At the r2SCAN level, HgAgLi$_2$F$_8$ [P-1] shows a convex hull distance ΔE$_{hull}$ of 16 meV/atom, a cohesive energy of the solid of 3.01 eV/atom, a volumetric mass density of 5.20 g/cm³ and a formation energy with SOC of -1.891 eV/atom.
According to r²SCAN+rVV10, CuPtCl6 [C2/m] has a net magnetization of 0.00 Bohr magnetons per atom.
At the r²SCAN+rVV10 level, IrPt$_2$S$_6$ [C2/m] shows a Pt-5d N(E$_F$) per eV per Pt atom of 0.14, an Ir-5d N(E$_F$) per eV per Ir atom of 1.00 and a S-3p N(E$_F$) per eV per S atom of 0.44.
At the r2SCAN level, SnHf$_2$P [P6$_3$/mmc] shows a DOS at E$_F$ with SOC of 0.69 per eV per atom.